Simulation summary

We ran PBE on ε-TiH₂ and found that its density of states within about 0.2 eV of the Fermi level is 0.375 states/eV per atom, its Drude plasma energy (mean over directions) is 3.192 eV, its Drude plasma energy (in the basal plane) is 3.122 eV, its Drude plasma energy (along c) is 3.326 eV, its resistivity times mean free path, ρλ (mean over directions) is 15.14 10⁻¹⁶ Ω m² and its resistivity times mean free path, ρλ (in the basal plane) is 15.87 10⁻¹⁶ Ω m².
We ran r2SCAN on Cu₆Sb₃As in No. 166 (remark: doubtful) and found that its density of states within about 0.2 eV of the Fermi level is 0.542 states/eV per atom.
We ran PBEsol on PbCuAg₂ in No. 187 (under 4 GPa pressure) and found that its density of states within about 0.2 eV of the Fermi level is 0.325 states/eV per atom.
We ran SCAN on SnHf in No. 62 (remark: doubtful) and found that its density of states within about 0.2 eV of the Fermi level is 0.223 states/eV per atom.
We ran LAK on SnNi₄Hf in No. 216 and found that its density of states within about 0.2 eV of the Fermi level is 0.730 states/eV per atom.
When hcp Ta in No. 194 is calculated with PBEsol, the density of states within about 0.2 eV of the Fermi level is 1.249 states/eV per atom and the energy relative to the bcc structure is 291.0 meV/atom.
We ran PBEsol on MoWN₂ in No. 156 (under 4 GPa pressure) and found that its density of states within about 0.2 eV of the Fermi level is 0.333 states/eV per atom.
When a two-dimensional (2D) nanosheet of VHfS₃Se is calculated with LDA, the density of states within about 0.2 eV of the Fermi level is 0.602 states/eV per atom, the spin polarisation near the Fermi level is 18.51 % and the largest spin moment on one atom is 0.328 μB.
We ran r²SCAN+D3(BJ) on HfWS₃Te in No. 156 (under 0.5 GPa pressure) and found that its density of states within about 0.2 eV of the Fermi level is 0.396 states/eV per atom.
We ran PBEsol on rock-salt HfC in No. 225 ([001] axis strained uniaxially by -2%) and found that its density of states within about 0.2 eV of the Fermi level is 0.142 states/eV per atom, its energy relative to the unstrained cell is 8.173 meV/atom and its uniaxial stress, positive in tension is -11.10 GPa.
When In₃Ag₂ in No. 164 is calculated with r2SCAN, the density of states within about 0.2 eV of the Fermi level is 0.374 states/eV per atom.
When ZnPtZr₂ in No. 99 is calculated with revPBE, the density of states within about 0.2 eV of the Fermi level is 0.625 states/eV per atom and the mean Fermi velocity is 4.064 10⁵ m/s.